Computed values

Within GGA-PBEsol, a (010) slab of monoclinic Sr2InNbO6 (No. 14) (5.8 Å thick layer) is found to have a CBM depth below vacuum of 2.1 eV.